SrNiPdSi (P-6m2) was studied in SCAN (remark: doubtful: it includes the strain energy of another functional's geometry), where its energy relative to the R3m phase equals 0.17 meV per atom.

rutile tungsten dioxide was studied in MACE-MPA-0 (machine-learned potential) (remark: doubtful: it includes the strain energy of another functional's geometry), where its energy relative to the R3m phase equals -555.3 meV per atom.